First-principles data

compound	case	functional	remark	result
In-Zn-O in the amorphous phase (In:Zn at. ratio 1:2)	In atom (bonded to 6 O; 3.29 Å from the defect) at an O vacancy holding one H (charge +1; as H on metal; the missing O was bonded to 2 In and 2 Zn; nearest metals Zn at 1.9 Å, In at 2.0 Å, Zn at 2.3 Å, In at 2.4 Å and Zn at 3.3 Å)	LAK on r2SCAN geometries	such values missed their lab check, which had only other elements; a learned potential made the glass	indium-115 quadrupolar coupling C_Q 140 MHz
gas-phase dissociative ionization e⁻ + Sb(SiMe3)Cl2 → Sb(SiMe3)Cl⁺ (rearranged) + Cl + 2 e⁻	-	ωB97M-V//ωB97X-D3(BJ)	not checked against measurements	thermochemical threshold E_th(0 K) 10.58 eV
reconstructed clean m-HfO2(001) surface, subsequently with O exchanged for 2 Cl (2.8 per nm²)	recoil ejection of HfCl from the surface, collective outward-normal kick to HfCl including bridging ligands, 5 Hf-O, 1 Hf-Cl and 1 Cl-Hf surface bonds, Hf 3.62 Å below the highest atom, 1.06 nm² cell, 0 K	r2SCAN molecular dynamics	not checked against measurements	outward translational energy of desorbed HfClO2 (estimated, 25.31 eV recoil) 2.58 eV; outward translational energy of desorbed HfClO2 (estimated, 29.68 eV recoil) 7.19 eV
loss of one H atom from adsorbed CH2C(CH)O to the Al/Ru-terminated RuAl(110) surface, leaving CH2C(C)O* and H*	-	rev-vdW-DF2	not checked against measurements	surface reaction energy ΔE, each adsorbate in its own cell -0.01 eV